Simulation summary

* cubic Y2O3, C_O–V_O, lowest-energy state along the hop path: DFT-r2SCAN (remark: a rival form or path lies close; not checked against measurements) Ω_rel for q = -2 with EF at the valence-band maximum 11.5 Å3, relaxation volume for q = -2, EF at the CBM 2.8 Å3